Calculated properties

## Ta₄Cr₃C₇ (R3), FM configuration
r²SCAN results
near-Fermi-level density of states (DOS, window half-width ≈ 0.4 eV): 0.258 states/eV per atom
near-EF spin polarization: 8.56 %
highest spin magnetic moment among all atomic sites: 2.599 Bohr magnetons